r²SCAN+rVV10 run on amorphous SiO2 surface bearing 4.1 OH groups per nm², reaction O-[C6H15Si]* + MoCl5 → O-MoCl4* + [C6H15Si]Cl at a full inhibitor layer of (tert-butyl)(dimethylamino)dimethylsilane (bound by SiMe2(tBu)(NMe2) + H* → SiC6H15* + C2H7N; 2.1 per nm²), less one molecule per cell,, supercell area of 1.45 nm² (remark: one patch of a glass that a learned potential made; the slab has a lower form) finished: Bader charge of the reacting O atom at the transition state = -1.45 e, Bader charge of the reacting Si atom at the transition state = 2.72 e, Bader charge of the reacting Mo atom at the transition state = 2.22 e, Bader charge of the reacting Cl atom at the transition state = -0.55 e
r²SCAN+rVV10 run on amorphous Al2O3 surface bearing 7.2 OH groups per nm², reaction AlMe3 → AlMe2* + Me* (AlMe3 = trimethylaluminium) at a full inhibitor layer of aniline (bound by aniline + OH* → C6H6N* + H2O; 4.5 per nm²), less one molecule per cell,, supercell area of 1.11 nm² (remark: one patch of a glass that a learned potential made; the slab has a lower form) finished: Bader charge of the reacting O atom at the transition state = -1.74 e, Bader charge of the reacting C atom at the transition state = -0.82 e